DFT results

InBa$_{2}$Na$_{2}$ [#139]; r2SCAN; RMS Fermi velocity v$_{F}$,rms 5.17 10⁵ m/s; ω$_{p}$,a 3.69 eV; plasma frequency for light polarized along b 3.69 eV; plasma frequency along the c axis 2.63 eV
HfZr3N4 [R-3m]; r2SCAN; RMS Fermi velocity v$_{F}$,rms 9.56 10⁵ m/s; ω$_{p}$,a 8.09 eV; plasma frequency for light polarized along b 8.09 eV; plasma frequency along the c axis 7.53 eV